Computed values

The etch step *InF + F2(g) → *InF-F + F (on 1 P) (F2 splitting its F-F bond; once the site has reacted with 1 F2) on adsorbate-free InP(110) (surface area of 1.47 nm² per cell) was studied in rev-vdW-DF2//r²SCAN+rVV10 (remark: not checked against measurements; a barrierless path may exist; a higher saddle may lie on the way; a lower path may exist; the saddle covers only a later part of the step), where its activation barrier (from the start of the path) equals 0.13 eV and its transition-state energy (relative to the separated reactants) equals -5.63 eV.

substitutional C on the S site in freestanding 1T-HfS<sub>2</sub> monolayer was studied in dielectric-dependent range-separated hybrid r²SCAN (remark: the same atoms are lower as another defect; such values missed their lab check), where its transition level above valence band (+1/0) equals 1.28 eV, its transition level below conduction band (+1/0) equals 1.77 eV, its transition level relative to the vacuum level (+1/0) equals -6.21 eV, its transition level above valence band (0/-2) equals 1.68 eV, its transition level below conduction band (0/-2) equals 1.37 eV and its transition level relative to the vacuum level (0/-2) equals -5.81 eV.

an isolated Ni atom on bare Ge(100) with tilted surface dimers in p(2×2) order (surface reaction allowed) was studied in HSE06+D3(BJ)//r²SCAN+rVV10 (remark: the same calculation in r2SCAN+rVV10 missed its lab check; an atom lies within the surface; it reacts with the surface, and a lower structure may well be missing), where its binding energy against the free atom (positive if bound) equals 2.74 eV.

the gas-phase dissociation TaCl2Br2 → TaClBr2 + Cl was studied in CCSD(T)//ωB97X-D3(BJ) (remark: not checked against measurements; a ground state's spin is unsure), where its bond dissociation energy at 0 K equals 4.41 eV.

Within DFT-PBEsol, wurtzite Al<sub>0.75</sub>Sc<sub>0.25</sub>N co-doped with Mg (4.17% of cation sites) and Zr (4.17% of cation sites) (zero stress, one Al<sub>32</sub>Sc<sub>12</sub>Zr<sub>2</sub>Mg<sub>2</sub>N<sub>48</sub> special quasirandom structure (SQS)) (remark: not checked against measurements) is found to have a lattice constant a of 3.263 Å and a lattice constant c of 4.990 Å.

Within optB88-vdW//rev-vdW-DF2, the transfer of CH<sub>3</sub>CH(CH<sub>2</sub>)CH<sub>3</sub> from adsorbed Al(CH<sub>3</sub>CH(CH<sub>2</sub>)CH<sub>3</sub>)Cl to the Al-terminated Al<sub>3</sub>Ta(110) surface leaving adsorbed AlCl (remark: this method puts whole depositions too far uphill) is found to have a reaction energy (each species adsorbed separately) of 0.64 eV.

Within PBEsol + Boltzmann transport, bcc Mo(211) with an ordered adlayer of one H atom per primitive surface cell ((1×1) surface cell) (remark: the same calculation in r2SCAN missed its lab check; the layer's order was imposed; the layer has no moiré or disorder to scatter from) is found to have a diffuseness 1 - p of electron scattering (share of drift momentum lost, 0 if specular) of 0.434, an added resistivity times thickness per surface of a thick film (averaged over current directions) of 4.84 μΩ cm nm, an added resistivity times thickness per surface of a thick film (current along [1-1-1]) of 4.13 μΩ cm nm and an added resistivity times thickness per surface of a thick film (current along [01-1]) of 5.54 μΩ cm nm.

The (F<sub>i</sub>–Al<sub>Hf</sub>) defect complex in monoclinic HfO<sub>2</sub> (charge -1, spin 1/2, about C1 symmetry, nucleus: F with 3 Hf at 2.12 to 2.66 Å and 3 O at 2.36 to 2.42 Å, part of the defect, 2.36 Å from the atom with the most spin) was studied in PBEsol on HSE06 geometries (remark: this charge is never the stable one; in a test radical the isotropic part was over 25% off the all-electron value), where its isotropic ¹⁹F hyperfine coupling a equals -6.77 MHz and its axial ¹⁹F hyperfine coupling b (A∥ = a + 2b) equals 4.80 MHz.

Within RPBE//rev-vdW-DF2, CH<sub>3</sub>NH_ad → CH<sub>2</sub>NH_ad + H_ad on IrSi (011) (Si-terminated, axes b < a < c) is found to have an activation barrier from the adsorbed reactant of 0.93 eV.

An O atom (bonded to 1 In, 1 Ga and 2 Zn; 2.80 Å from the defect) at an O vacancy (charge 0; the missing O was bonded to 2 In and 1 Zn; nearest metals In at 1.6 Å, In at 1.9 Å, Zn at 3.4 Å, Zn at 3.4 Å and Zn at 3.5 Å) in low-density amorphous structure of InGaZnO<sub>4</sub> at 5.53 grams per cubic centimetre was studied in LAK on r²SCAN geometries (remark: such values missed their lab check; a learned potential made the glass; the sign means little, as η is near 1), where its quadrupole coupling C_Q of ¹⁷O equals -1.90 MHz.

Within ωB97X-D3(BJ), the WBr4···CH3Br product complex formed by gas-phase abstraction from WBr5 by CH3 (triplet spin state) is found to have a W-Br distance (bond that the reaction breaks) of 2.71 Å, a W-Br Mayer bond order (bond that the reaction breaks) of 0.42, a C-Br distance (bond that the reaction forms) of 1.93 Å and a C-Br Mayer bond order (bond that the reaction forms) of 0.97.

Within PBE0-D3(BJ)//ωB97X-D3(BJ), gaseous H2CN (name: methaniminyl radical) (remark: this method's mean absolute error is over its lab check's limit) is found to have an adiabatic electron affinity of 0.41 eV.